ωB97X-D3(BJ) predicts that the transition state of the gas-phase ligand exchange SiH3N(CH3)2 + SiH(CH3)3 → SiH4 + Si(CH3)3(N(CH3)2) (singlet path) has a Si-N distance (forming bond) of 2.04 Å and a Si-N Mayer bond order (forming bond) of 0.56. HSE06 hybrid DFT gives N on O's site next to Y on Ge's site in alpha-quartz GeO2 in P3121 (charge 0, spin 1, about C1 symmetry, nucleus: O with 1 Ge at 1.70 Å and 1 Y at 2.08 Å, 2.91 Å from the atom with the most spin) a net p spin on the atom (in its PAW sphere) of 0.018 electrons. r2SCAN molecular dynamics predicts that one impact of a neutral 5 eV Cl atom on clean Ru(0001) (incident along the normal, aimed at a point 0.1 Å from the highest Ru atom, on a line that passes 0.10 Å from Ru at the top and 1.48 Å from Ru 2.0 Å below the top, slab at 0 K, depths below the host's highest atom, negative above it) (remark: one trajectory, not a mean) has a depth of the projectile (at 75.5 fs) of -2.93 Å, a depth of the projectile (at 101.3 fs) of -3.51 Å, a depth of the projectile (at 181.7 fs) of -4.22 Å, a depth of the projectile (at 262.1 fs) of -3.58 Å, a depth of the projectile (at 334.1 fs) of -1.96 Å and a depth of the projectile (at 392.2 fs) of -2.41 Å. rev-vdW-DF2//r2SCAN+rVV10 predicts that acetylacetone (enol) adsorbed on bare amorphous Al2O3 (coverage 0.90 per nm², reacted: split into C5H7O2 (on Al) and H (on O), 1 O-H bond opened) (remark: not checked against measurements; one small patch, and a learned potential made the glass; other products may be lower) has a reactive adsorption energy from the gas (negative if exothermic) of -2.81 eV. r2SCAN on HSE06 geometries predicts that the Tc(Si) defect in β-N4Si3 in No. 176 (charge 0, spin 1/2, about Cs symmetry, nucleus: Si with 4 N at 1.71 to 1.75 Å, 3.27 Å from the atom with the most spin, mean of 2 alike) (remark: the isotropic part lacks core polarization) has an isotropic ²⁹Si hyperfine coupling a of -25.8 MHz and an axial ²⁹Si hyperfine coupling b (A∥ = a + 2b) of -1.77 MHz. HSE06 hybrid DFT gives a V(N)-Sc(Ga) pair in α-GaN (in its lowest form at each charge) (remark: the spin is unsure; not checked against measurements) a transition level above the valence band top at a hydrostatic volume change of -1.5% (0/-1) of 3.138 eV, a transition level above the valence band top at a hydrostatic volume change of +1.5% (0/-1) of 3.095 eV, a transition level above the valence band top at -2% biaxial strain in the (001) plane (0/-1) of 3.149 eV, a transition level above the valence band top at -1% strain under uniaxial stress along [100] in the most favourable orientation (0/-1) of 3.056 eV and a transition level above the valence band top at +1% strain under uniaxial stress along [100] in the most favourable orientation (0/-1) of 3.111 eV. PW6B95-D3(BJ)//ωB97X-D3(BJ) predicts that the reactant complex of the gas-phase protolysis Al(CH3CH(CH3)O)(CH3)2 + HBr → Al(CH3)2Br + CH3CH(CH3)OH (singlet) (remark: not checked against measurements) has an enthalpy at 298 K relative to the separated reactants of -28.9 kJ/mol. ωB97M-V/SMD//B3LYP-D4 predicts that breaking of the Zr-O bond of Zr(OSiH3)2(OH)-OSiH3 by water in aqueous solution (a model cluster for zirconium silicate) (3 further explicit waters, in pure water, hydrolysis) (remark: this method missed its lab check; includes the metal's uptake of water; the metal may hold too few waters; forms with a further bridge, which can be much lower, were left out) has a Gibbs energy of the reactant complex relative to the separated reactants (25 °C) of -28.1 kJ/mol, a Gibbs energy of the transition state relative to the separated reactants (Zr-O breaks, 25 °C) of 23.9 kJ/mol and a Gibbs energy of the product complex relative to the separated reactants (25 °C) of -3.2 kJ/mol. HSE06 hybrid DFT gives the Fe(Ge) defect in diamond-cubic Ge (at the measured lattice, charge -2, spin 2, about D2d symmetry, nucleus: Ge with 1 Fe at 2.40 Å and 3 Ge at 2.44 to 2.45 Å, 2.4 Å from the atom with the most spin, mean of 4 alike) (remark: the isotropic part lacks core polarization) an isotropic ⁷³Ge hyperfine coupling a of -1.53 MHz and an axial ⁷³Ge hyperfine coupling b (A∥ = a + 2b) of 0.17 MHz. DD-r2SCAN predicts that Be on Ga's site next to a vacancy of Ga in zinc-blende GaAs in F-43m (net spin 2 μB at charge -2 and 1 μB at charge -3) (remark: the pair isn't bound at some charges; from an extrapolated curve; such barriers missed their lab check, and real ones can be far lower) has a classical capture barrier from the configuration-coordinate curves (electron capture at charge -2) of 0.19 eV, a Marcus capture barrier (electron capture at charge -2) of 0.36 eV, a classical capture barrier from the configuration-coordinate curves (hole capture at charge -3) of 0.87 eV and a Marcus capture barrier (hole capture at charge -3) of 0.43 eV. PBEsol (partly with r2SCAN force constants) + T-matrix and Boltzmann transport gives the I(C) defect in zinc blende CSi (charge +1, no free-carrier scattering, 1e20 defects/cm³) (remark: the same calculation in r2SCAN missed its lab check on dopants that give free carriers; may not be converged in the phonon mesh; from a small supercell, whose images affect the defect strongly) a lattice thermal conductivity at 300 K (with only the defect's mass change) of 176 W/(m K). CCSD(T)//ωB97X-D3(BJ) predicts that the reaction TiF4(OH2)(g) + e⁻ → TiF4⁺(g) + H2O(g) + 2e⁻ (remark: not checked against measurements; some of this molecule's thresholds have a large triples correction) has a thermochemical threshold energy at 0 K of 14.98 eV. r2SCAN meta-GGA predicts that C on O's site next to La on Zr's site in monoclinic ZrO2 in P21/c (charge 0, at a 4-fold site of O, C1 symmetry, local vibrational mode: the highest of 2, mainly a stretch of O-C) (remark: its lab check passed, but had no case like this) has an isotope shift of the harmonic wavenumber (¹³C in place of ¹²C at the defect's C) of -23.4 cm-1 and an isotope shift of the harmonic wavenumber (¹⁸O in place of ¹⁶O at an O 1.40 Å from the defect's C) of -24.6 cm-1. HSE06 on r2SCAN geometries predicts that an O atom (bonded to 2 In and 1 Ga; 3.86 Å from the defect) at interstitial H (charge +1; as a hydroxyl; nearest metals In at 2.6 Å, In at 2.6 Å, Zn at 2.7 Å, In at 2.8 Å and In at 3.3 Å) in amorphous In-Ga-Zn-O (In:Ga:Zn = 10:1:1) (remark: such values missed their lab check; a learned potential made the glass) has a quadrupole coupling C_Q of ¹⁷O of 5.11 MHz. PBE0-D3(BJ)/SMD//B3LYP-D4 predicts that the aqueous oxidation of the Zn-Te bond of Zn(OH)(H2O)2-TeH (a cluster model of ZnTe) by Br2 (3 further explicit waters, etchant at 1 mol/L, multistep oxidation) (remark: this method missed its lab check; no saddle was found, so a constrained structure stands in for it; in ωB97M-V/SMD it lies below a neighboring minimum, so is no barrier from that side; includes the metal's uptake of water; the metal may hold too few waters) has a Gibbs energy of the second transition state relative to the separated reactants (Br-Br breaks, 25 °C) of -96.2 kJ/mol and a Gibbs energy of the third transition state relative to the separated reactants (Te-Br forms, 25 °C) of -120.6 kJ/mol. a mean-field microkinetic model on rev-vdW-DF2 (worse than guessing on published processes) gives the thermal ALD process ScI3 → SiH2I2 for ScSi on ScSi(010) with mixed Sc/Si termination, axes c < a < b (doses: 10 Pa for 2 s then 100 Pa for 10 s, with 5 s purges) (remark: this model missed its lab check; the model has no silicide that is richer in Si; no growth of ScSi, with solid ScI3 favoured; that may be false, as this functional puts deposition too far uphill; growth may be false, as a reactant would probably just condense) a net Sc growth per cycle (100 °C) of 0.00 atoms/nm².